Computed values

Within PBEsol, Al2SbP (I-42d) (at 1 GPa) is found to have an onset of strong absorption (10 per μm) of 2.244 eV, a reflectance at 589 nm of 35.48 %, a refractive index at 589 nm of 3.911, an extinction coefficient at 589 nm of 0.357, a refractive index at 193 nm of 0.994 and an extinction coefficient at 193 nm of 2.531.

Al5InP2As4 (P3m1) (+1% uniaxial strain along [1-100]) was studied in DD-r2SCANH, where its computed band gap equals 1.6 eV.

Within HSE12s, Hf$_{4}$BP$_{3}$ (Pm-3m) (under 1.5 GPa) is found to have a density of states within about 0.2 eV of the Fermi level of 0.233 states/eV per atom.

Within MACE-MPA-0 (machine-learned potential), CoInPd4 (Pm) (remark: without LO-TO splitting) is found to have a top optical phonon of 207 cm-1.